When bond cleavage in isolated Rh(OH)2⁻ giving Rh(OH)⁻ + OH is calculated with ωB97M-V//ωB97X-D3(BJ) (remark: not checked against measurements; a ground state's spin is unsure; spin-contaminated), the dissociation energy at 0 K is 4.23 eV.
When the gas-phase dissociation SeMe(SH)⁺ → Se(SH)⁺ + CH3 is calculated with ωB97M-V//ωB97X-D3(BJ) (remark: not checked against measurements; a ground state's spin is unsure), the dissociation energy at 0 K is 3.21 eV.
We ran ωB97M-V//ωB97X-D3(BJ) on the gas-phase dissociation Hf(NH2)2(NMe2)⁺ → Hf(NH2)(NMe2) + NH2⁺ (remark: not checked against measurements) and found that its dissociation energy at 0 K is 9.79 eV.
We ran ωB97M-V//ωB97X-D3(BJ) on the reaction IrCl2(OH)⁺(g) → IrCl(OH)⁺(g) + Cl(g) (remark: not checked against measurements; includes a large, rough spin-orbit shift; a ground state's spin is unsure; spin-contaminated) and found that its dissociation energy at 0 K is 2.88 eV.
We ran ωB97M-V//ωB97X-D3(BJ) on the gas-phase dissociation CuCp(C2Me2)⁺ → Cu(C2Me2) + Cp⁺ (C2Me2: 2-butyne) (remark: not checked against measurements) and found that its dissociation energy at 0 K is 4.96 eV.
We ran ωB97M-V//ωB97X-D3(BJ) on the dissociation of ScH2(OH)⁻ into ScH(OH) and H⁻ in the gas phase (remark: not checked against measurements) and found that its dissociation energy at 0 K is 2.85 eV.
We ran ωB97M-V//ωB97X-D3(BJ) on the reaction PO2I⁺(g) → POI⁺(g) + O(g) (remark: not checked against measurements) and found that its dissociation energy at 0 K is 3.86 eV.
We ran ωB97M-V//ωB97X-D3(BJ) on the gas-phase dissociation InMe2(SiCl3)⁺ → InMe(SiCl3)⁺ + CH3 (remark: not checked against measurements) and found that its dissociation energy at 0 K is 0.78 eV.
We ran ωB97M-V//ωB97X-D3(BJ) on the reaction WH2F2⁺(g) → WH2F⁺(g) + F(g) (remark: not checked against measurements) and found that its dissociation energy at 0 K is 6.02 eV.
We ran ωB97M-V//ωB97X-D3(BJ) on the PbH2⁻ + H dissociation channel of isolated PbH3⁻ (remark: not checked against measurements) and found that its dissociation energy at 0 K is 2.53 eV.
We ran ωB97M-V//ωB97X-D3(BJ) on the dissociation of BBrI2⁻ into BBrI and I⁻ in the gas phase (remark: not checked against measurements) and found that its dissociation energy at 0 K is 1.55 eV.
We ran ωB97M-V//ωB97X-D3(BJ) on the gas-phase dissociation Nb(NtBu)F2⁺ → NbF2⁺ + NtBu (remark: not checked against measurements) and found that its dissociation energy at 0 K is 5.34 eV.
When the dissociation of gaseous MoOF⁺ into MoO and F⁺ is calculated with ωB97M-V//ωB97X-D3(BJ) (remark: not checked against measurements), the dissociation energy at 0 K is 15.05 eV.
When the gas-phase dissociation BMe2(OiPr)⁺ → BMe2 + OiPr⁺ (rearranged) is calculated with ωB97M-V//ωB97X-D3(BJ) (remark: not checked against measurements), the dissociation energy at 0 K is 2.13 eV.
When the gas-phase dissociation AsH(OMe)⁺ → AsH⁺ + OCH3 is calculated with ωB97M-V//ωB97X-D3(BJ) (remark: not checked against measurements), the dissociation energy at 0 K is 4.28 eV.
When the dissociation of gaseous TiFCl⁺ into TiCl and F⁺ is calculated with ωB97M-V//ωB97X-D3(BJ) (remark: not checked against measurements), the dissociation energy at 0 K is 15.84 eV.
We ran ωB97M-V//ωB97X-D3(BJ) on the gas-phase dissociation IrCp(thf)⁺ → IrCp + THF⁺ (thf: tetrahydrofuran) (remark: not checked against measurements) and found that its dissociation energy at 0 K is 5.13 eV.
We ran ωB97M-V//ωB97X-D3(BJ) on the gas-phase dissociation SiHMeCl⁺ → SiHCl⁺ + CH3 (remark: not checked against measurements) and found that its dissociation energy at 0 K is 4.38 eV.
We ran ωB97M-V//ωB97X-D3(BJ) on the PO⁻ + Br dissociation channel of isolated POBr⁻ (remark: not checked against measurements) and found that its dissociation energy at 0 K is 3.48 eV.
When the gas-phase dissociation Ti(C5Me5)(OMe)3⁻ → Ti(C5Me5)(OMe)2⁻ + OCH3 is calculated with ωB97M-V//ωB97X-D3(BJ) (remark: not checked against measurements; a ground state's spin is unsure), the dissociation energy at 0 K is 4.13 eV.
When the gas-phase dissociation SiMe(OMe)⁺ → SiMe + OCH3⁺ (rearranged) is calculated with ωB97M-V//ωB97X-D3(BJ) (remark: not checked against measurements), the dissociation energy at 0 K is 3.98 eV.
We ran ωB97M-V//ωB97X-D3(BJ) on the gas-phase dissociation HfF(NMe2)2⁺ → HfF(NMe2)⁺ + NMe2 (remark: not checked against measurements) and found that its dissociation energy at 0 K is 4.36 eV.
We ran ωB97M-V//ωB97X-D3(BJ) on the gas-phase dissociation GeH2(vinyl)⁺ → GeH(vinyl)⁺ (rearranged) + H (remark: not checked against measurements) and found that its dissociation energy at 0 K is 2.43 eV.
When the gas-phase dissociation Bi(OMe)⁻ → Bi + OCH3⁻ is calculated with ωB97M-V//ωB97X-D3(BJ) (remark: not checked against measurements), the dissociation energy at 0 K is 2.04 eV.